{"compound": "ZrTaGa", "space_group": "Ima2", "method": "DFT (r2SCAN)", "free-carrier plasma energy without interband screening [eV]": 3.13, "smallest eigenvalue of the unscreened plasma frequency tensor [eV]": 2.69, "lowest plasmon frequency [eV]": 17.73, "opaque-surface solar absorptance α_sol [%]": 44, "VLT (10 nm film) [%]": 23, "bandwidth of hyperbolic dispersion [eV]": 0.00}
{"compound": "SrAg3As2", "space_group": "C2/m", "method": "DFT (r2SCAN)", "real dielectric function ε1(633 nm)": 10, "imaginary part of the dielectric constant at a wavelength of 633 nm": 12}
{"compound": "NaTiP2O7", "space_group": "P21/c", "method": "hybrid DFT (HSE06)", "calculated smallest direct band-gap energy Eg,dir [eV]": 3.08}
{"compound": "gadolinium nickel borocarbide", "space_group": "I4/mmm", "method": "DFT (r2SCAN)", "average Bader volume per Gd atom [Å^3]": 14.9, "average Bader volume per Ni atom [Å^3]": 11.8, "average Bader volume per B atom [Å^3]": 6.5, "average Bader volume per C atom [Å^3]": 13.6}
{"compound": "Ni5Al2", "space_group": "Cccm", "method": "DFT (r2SCAN)", "ρλ along the worst axis [×10⁻¹⁶ Ω m²]": 22.9}
{"compound": "Y2ZnSi2", "space_group": "P4/mbm", "method": "DFT (r2SCAN)", "avg. Bader charge (Y) [e]": 1.55, "avg. Bader charge (Zn) [e]": -0.42, "avg. Bader charge (Si) [e]": -1.34}
{"compound": "Sc7S", "space_group": "Cmcm", "method": "DFT (r2SCAN)", "intraband plasma frequency [eV]": 1.56, "vF,rms [×10⁵ m/s]": 1.77, "figure of merit ρ0λ [×10⁻¹⁶ Ω m²]": 39.1, "smallest principal plasma frequency [eV]": 0.67, "ħω_p (max) [eV]": 2.52, "best-axis ρλ [×10⁻¹⁶ Ω m²]": 15.7}
{"compound": "La6RuAu5", "space_group": "Immm", "method": "DFT (r2SCAN)", "volume-normalised absorption cross-section of a small spherical particle in water over 400–700 nm [μm²/μm³]": 23, "volume-normalised absorption cross-section of a small spherical particle in water over 700–1350 nm [μm²/μm³]": 7.1}
{"compound": "Y2MnPd9", "space_group": "P4/mmm", "method": "DFT (r2SCAN)", "minimum manganese–palladium bond distance d_min [Å]": 2.75, "closest Pd–Pd contact distance [Å]": 2.75, "minimum yttrium–palladium bond distance d_min [Å]": 2.87}
{"compound": "Na2WF6", "space_group": "P42/mnm", "method": "r2SCAN+U", "Curie temperature TC [K]": 0.86, "magnetic transition temperature from mean-field theory (MFT) [K]": 1.3, "Curie-Weiss temperature θCW [K]": 1.3, "total magnon bandwidth W_mag [meV]": 0.64, "quadratic spin-wave dispersion coefficient [meV Å²]": 1.3, "exchange stiffness [pJ/m]": 0.01}
{"compound": "YAu4Sb", "space_group": "F-43m", "method": "DFT (r2SCAN)", "Y 4d orbital occupancy per atom": 1.9, "centroid of the occupied Y 4d PDOS (EF = 0) [eV]": -3.62, "Au 5d orbital occupancy per atom": 9.7, "centroid of the occupied Au 5d PDOS (EF = 0) [eV]": -4.85, "Sb 5s orbital occupancy per atom": 1.8, "centroid of the occupied Sb 5s PDOS (EF = 0) [eV]": -9.01}
{"compound": "KNa3Zn2Ge2", "space_group": "Pm", "method": "DFT (r2SCAN)", "imaginary part of the interband dielectric function at 3 eV": 15, "imaginary part of the interband dielectric function at 5 eV": 4.6}
{"compound": "BaIrGa", "space_group": "P4/nmm", "method": "r2SCAN+rVV10", "imaginary part of the interband dielectric function at 3 eV": 12, "imaginary part of the interband dielectric function at 5 eV": 5.0}
{"compound": "NaCeP4O12", "space_group": "P2_1/c", "method": "r2SCAN+U", "magnetization [T]": 0.049}
{"compound": "CaGaSiH", "space_group": "P3m1", "method": "r2SCAN + SOC", "SOC-induced valence-band spin splitting [meV]": 0.00, "linear spin-splitting coefficient for holes [eV Å]": 0.07, "spin splitting of the conduction band [meV]": 0.00, "spin-splitting strength α in the conduction band [eV Å]": 0.18}
{"compound": "Ti2CoAl", "space_group": "I4/mmm", "method": "DFT (r2SCAN)", "average Bader volume per Ti atom [Å^3]": 13.3, "average Bader volume per Co atom [Å^3]": 18.2, "average Bader volume per Al atom [Å^3]": 13.4}
{"compound": "KReO2F4", "space_group": "P-42_1m", "method": "r2SCAN+rVV10 shifted to the HSE06 gap", "long-wavelength index of refraction": 1.63, "high-frequency relative permittivity": 2.66, "RI at 589 nm": 1.66, "long-wavelength refractive-index anisotropy": 0.016, "birefringence value (Δn) at λ = 589 nm": 0.019, "reciprocal dispersive power": 32}
{"compound": "Rb2MgVF6", "space_group": "Fm-3m", "method": "hybrid DFT (HSE06)", "calculated energy band gap [eV]": 4.34}
{"compound": "SrPdGa2", "space_group": "R-3m", "method": "DFT (r2SCAN)", "Pd 4d orbital occupancy per atom": 9.3, "centroid of the occupied Pd 4d PDOS (EF = 0) [eV]": -3.37, "Ga 4s orbital occupancy per atom": 1.2, "centroid of the occupied Ga 4s PDOS (EF = 0) [eV]": -6.29, "Ga 4p orbital occupancy per atom": 2.4, "centroid of the occupied Ga 4p PDOS (EF = 0) [eV]": -2.55}
{"compound": "Ag2Sn", "space_group": "I4/mmm", "method": "DFT (r2SCAN)", "avg. Bader charge (Ag) [e]": -0.13, "avg. Bader charge (Sn) [e]": 0.26}
{"compound": "NaCrP2S7", "space_group": "C2", "method": "DFT (r2SCAN)", "Cr 3d orbital occupancy per atom": 4.7, "occupied Cr 3d band center relative to the valence band maximum [eV]": -1.77, "P 3p orbital occupancy per atom": 2.8, "S 3p orbital occupancy per atom": 4.6, "occupied S 3p band center relative to the valence band maximum [eV]": -2.53}
{"compound": "Gd4IrCd", "space_group": "F-43m", "method": "DFT (r2SCAN)", "bulk modulus K [GPa]": 61}
{"compound": "UCu5", "space_group": "F-43m", "method": "DFT (r2SCAN)", "formation energy [eV per atom]": 0.02}
{"compound": "NbNiSb", "space_group": "Pnma", "method": "DFT (r2SCAN)", "mean imaginary part of the interband dielectric function from 800 to 2500 nm": 40}
{"compound": "RbPuGeS4", "space_group": "P-1", "method": "r2SCAN+rVV10 shifted to the HSE06 gap", "long-wavelength index of refraction": 2.12, "high-frequency relative permittivity": 4.47, "RI at 589 nm": 2.19, "long-wavelength refractive-index anisotropy": 0.118, "birefringence value (Δn) at λ = 589 nm": 0.147, "reciprocal dispersive power": 17}
{"compound": "Zr2MnNi9", "space_group": "P4/mmm", "method": "DFT (r2SCAN)", "ρλ along the worst axis [×10⁻¹⁶ Ω m²]": 35.8, "degree of spin polarization of the current [%]": 19}
{"compound": "Zr2Ni2Ge", "space_group": "P4/mbm", "method": "DFT (r2SCAN)", "closest Ni–Ni contact distance [Å]": 2.44, "minimum zirconium–nickel bond distance d_min [Å]": 2.57, "minimum nickel–germanium bond distance d_min [Å]": 2.70}
{"compound": "Ba2FeOsO6", "space_group": "R-3m", "method": "r2SCAN+U", "electron density-of-states effective mass [m₀]": 5.8, "Nc at 300 K [per cm³]": 3.5e+20, "energy distance to the next-lowest conduction band with the same spin orientation [eV]": 0.03, "energy separation to the opposite-spin conduction band minimum [eV]": 0.43, "hole effective mass [m₀]": 2.5, "hole density-of-states effective mass [m₀]": 5.5}
{"compound": "Sr4Bi2O", "space_group": "I4/mmm", "method": "r2SCAN+rVV10", "VB1–VB2 splitting [eV]": 0.00}
{"compound": "EuMg2Si2", "space_group": "I4/mmm", "method": "DFT (r2SCAN)", "free-carrier plasma energy without interband screening [eV]": 3.23, "smallest eigenvalue of the unscreened plasma frequency tensor [eV]": 2.95, "lowest plasmon frequency [eV]": 13.42, "opaque-surface solar absorptance α_sol [%]": 53, "VLT (10 nm film) [%]": 27, "bandwidth of hyperbolic dispersion [eV]": 0.00}
{"compound": "Th2Cu", "space_group": "I4/mcm", "method": "DFT (r2SCAN)", "intraband plasma frequency [eV]": 4.22, "vF,rms [×10⁵ m/s]": 3.94, "figure of merit ρ0λ [×10⁻¹⁶ Ω m²]": 11.9, "smallest principal plasma frequency [eV]": 3.80, "ħω_p (max) [eV]": 4.95, "best-axis ρλ [×10⁻¹⁶ Ω m²]": 9.44}
{"compound": "Ca4ZnIn2", "space_group": "R-3m", "method": "DFT (r2SCAN)", "λ at the reflectance dip [nm]": 630, "reflectivity at the dip [%]": 47}